At the MS-B86bl level, Ta2AlRh5 (P4/mmm) (far pair) (remark: doubtful: it includes the strain energy of another functional's geometry) shows an E_int of the pair (< 0 for attraction) of 0.784 eV.

At the HSE06 level, GaAl₅GeBN₈ (Fmm2) (far configuration) (remark: doubtful: it includes the strain energy of another functional's geometry) shows an E_int of the pair (< 0 for attraction) of -1.194 eV.